First-principles data

At the DFT (r2SCAN) level, the (100) facet of NdNi2P2 (I4/mmm) (film thickness 3.9 Å) shows a density of states within about 0.2 eV of the Fermi energy of 0.928 states/eV per atom, a spin polarization ratio near the Fermi energy of 50.89 % and a largest on-site spin moment of 3.422 μB.
According to DFT-PBEsol, Mn2CoZn (P4mm) (remark: doubtful) has a density of states within about 0.2 eV of the Fermi energy of 0.928 states/eV per atom, a Fermi velocity averaged over the Fermi surface of 1.391 10⁵ m/s, a spin polarization ratio near the Fermi energy of 63.37 % and a largest on-site spin moment of 2.236 μB.
At the DFT (r2SCAN) level, the (110) facet of CaLa (P4/nmm) (film thickness 7.9 Å) shows a density of states within about 0.2 eV of the Fermi energy of 1.368 states/eV per atom.
According to BEEF-vdW, the (010) facet of RuIrCo3 (Imm2) (film thickness 7.1 Å) has a density of states within about 0.2 eV of the Fermi energy of 1.596 states/eV per atom, a spin polarization ratio near the Fermi energy of -19.24 % and a largest on-site spin moment of 1.514 μB.
According to DFT (r2SCAN), UBiTe (P4/nmm) has a density of states within about 0.2 eV of the Fermi energy of 0.783 states/eV per atom, a spin polarization ratio near the Fermi energy of 75.19 % and a largest on-site spin moment of 2.683 μB.
At the DFT-PBEsol level, the (11-20) facet of Sc4InGaN2 (P-6m2) (film thickness 4.8 Å) shows a density of states within about 0.2 eV of the Fermi energy of 0.863 states/eV per atom.
According to hybrid DFT (HSE06), the (111) facet of Pt3O4 (Pm-3n) (film thickness 8.1 Å) has a density of states within about 0.2 eV of the Fermi energy of 0.552 states/eV per atom.
According to optB86b-vdW, the (110) facet of Hf2NbCN2 (I4mm) (film thickness 11.2 Å) has a density of states within about 0.2 eV of the Fermi energy of 0.323 states/eV per atom.
According to r2SCAN+D3(BJ)-ATM+SOC, the (100) surface of LaIrRhAs2 (P4/nmm) (6.5 Å film) has a density of states within about 0.2 eV of the Fermi energy of 0.633 states/eV per atom.
At the r2SCAN+SOC level, a sheet of PtNb2S4Se2 (C2/m) (2 ML) shows a density of states within about 0.2 eV of the Fermi energy of 0.168 states/eV per atom.
According to DFT (r2SCAN), the (100) facet of U2Rh2In (P4/mbm) (film thickness 3.8 Å) has a density of states within about 0.2 eV of the Fermi energy of 1.045 states/eV per atom, a spin polarization ratio near the Fermi energy of 50.86 % and a largest on-site spin moment of 2.398 μB.
According to hybrid DFT (HSE06), the (11-20) surface of SrPtAs (P-6m2) (4.3 Å film) (remark: doubtful) has a density of states within about 0.2 eV of the Fermi energy of 0.506 states/eV per atom.
According to hybrid DFT (HSE06), the (110) surface of Ta3Mo2Fe (P4/mmm) (4.5 Å film) has a density of states within about 0.2 eV of the Fermi energy of 0.676 states/eV per atom, a spin polarization ratio near the Fermi energy of -26.42 % and a largest on-site spin moment of 2.661 μB.
At the r2SCAN+D3(BJ) level, Nb5Se2 (I4/mmm) shows a density of states within about 0.2 eV of the Fermi energy of 0.713 states/eV per atom.
According to GAM, the (100) facet of RuB (Immm) (film thickness 8.7 Å) has a density of states within about 0.2 eV of the Fermi energy of 0.493 states/eV per atom.
At the DFT-PBEsol level, the (100) facet of BaMnP (P4/nmm) (film thickness 9.4 Å) shows a density of states within about 0.2 eV of the Fermi energy of 0.757 states/eV per atom, a spin polarization ratio near the Fermi energy of -17.49 % and a largest on-site spin moment of 2.190 μB.
According to WC, the (110) facet of Pt2Pd4In (C2/m) (film thickness 10.7 Å) has a density of states within about 0.2 eV of the Fermi energy of 1.217 states/eV per atom.
According to DFT (LDA), the (100) facet of CaZn2GaAl (I-4m2) (film thickness 4.1 Å) has a density of states within about 0.2 eV of the Fermi energy of 0.643 states/eV per atom.
According to r2SCAN+SOC, the (100) facet of VMo4 (C2/m) (film thickness 18.9 Å) has a density of states within about 0.2 eV of the Fermi energy of 0.635 states/eV per atom.
At the hybrid DFT (HSE06) level, LaRu2Si2N (I4/mmm) shows a density of states within about 0.2 eV of the Fermi energy of 0.151 states/eV per atom.
At the DFT-PBEsol level, a (010) film of La6AgIn5 (slab thickness ca. 8 Å, Miller indices {110} in the underlying cubic lattice, Sn substitution at the outermost In positions) shows a density of states within about 0.2 eV of the Fermi energy of 1.275 states/eV per atom.
According to DFT-PBEsol, Pd8Ag (I4/mmm) has a density of states within about 0.2 eV of the Fermi energy of 1.795 states/eV per atom.
At the DFT (r2SCAN) level, YScCu (P4/nmm) shows a density of states within about 0.2 eV of the Fermi energy of 1.171 states/eV per atom.
According to HISS, the (10-11) facet of α-Ti (film thickness 6.6 Å) has a density of states within about 0.2 eV of the Fermi energy of 0.866 states/eV per atom.
At the HISS level, IrRh2NiAl4 (R-3m) shows a density of states within about 0.2 eV of the Fermi energy of 0.441 states/eV per atom.
According to DFT (r2SCAN), the (110) facet of YTi2Ru3 (P4/mmm) (film thickness 6.6 Å) (remark: doubtful) has a density of states within about 0.2 eV of the Fermi energy of 0.956 states/eV per atom.
According to HISS, the (001) facet of Ti2V3C4 (C2/m) (film thickness 6.3 Å) has a density of states within about 0.2 eV of the Fermi energy of 0.402 states/eV per atom.
According to r2SCAN+SOC, Rh5Pt4 (I4/mmm) has a density of states within about 0.2 eV of the Fermi energy of 1.596 states/eV per atom.
At the HSE03 level, the (110) facet of Ta2CN (Cmc2_1) (film thickness 4.1 Å) shows a density of states within about 0.2 eV of the Fermi energy of 0.551 states/eV per atom.
At the TM level, the (110) facet of Ag4Cu3 (C2/m) (film thickness 10.9 Å) shows a density of states within about 0.2 eV of the Fermi energy of 0.299 states/eV per atom.
According to HISS, the (100) surface of NbSiC2 (Pmn21) (9.5 Å film) has a density of states within about 0.2 eV of the Fermi energy of 0.169 states/eV per atom.
At the hybrid DFT (HSE06) level, the (100) facet of Ni3Cu (Imm2) (film thickness 7.4 Å) shows a density of states within about 0.2 eV of the Fermi energy of 0.229 states/eV per atom, a spin polarization ratio near the Fermi energy of 32.60 % and a largest on-site spin moment of 0.971 μB.